Calculated properties

Compound  Space group  System  Method  Remark  Result
PbGe₅Si₂  P3m1  -  r²SCAN  metallic, and in good metals electrons carry most of the heat; the lattice part leaves out scattering by electrons, so may be too high  lowest ω_opt(Γ) (< 0 if imaginary) 33.16 1/cm; mean κ_lat (T = 300 K) 8.389 W/m-K; κL (⊥ c, 300 K) 11.10 W/m-K; c-axis phonon thermal conductivity κph at T = 300 K 2.958 W/m-K; mean κ_lat of the monoisotopic crystal at T = 300 K 9.321 W/m-K
YTiNbIr₂  I-4m2  -  PET-OMat-S (machine-learned potential)  -  lowest ω_opt(Γ) (< 0 if imaginary) 97.99 1/cm
Nb₉Fe₂Ru  C2/m  +1% biaxial strain parallel to (001)  r²SCAN  -  lowest ω_opt(Γ) (< 0 if imaginary) 101.7 1/cm
NbRh3  Pm-3m  -3% biaxial strain in the (111) plane  PET-OMat-S (machine-learned potential)  -  lowest ω_opt(Γ) (< 0 if imaginary) 140.8 1/cm
Mg₂BeS₃  Cc  -  GGA-PBEsol  -  lowest ω_opt(Γ) (< 0 if imaginary) 92.06 1/cm; ⟨ε∞⟩ 4.599; direction-averaged n(0) 2.145
PbSi₄C₂Ge₃  Imm2  -  MACE-MPA-0 (machine-learned potential)  -  lowest ω_opt(Γ) (< 0 if imaginary) 47.83 1/cm
InBNP  Pmc2₁  -  GGA-PBEsol  -  lowest ω_opt(Γ) (< 0 if imaginary) 71.48 1/cm
GaAl3BP5  R3m  on the lattice of GaAl3BAs5  r²SCAN  -  lowest ω_opt(Γ) (< 0 if imaginary) 71.62 1/cm